First-principles data

r2SCAN-L gives PtCoSi in P4/nmm a density of states within about 0.2 eV of the Fermi energy of 0.762 states/eV per atom.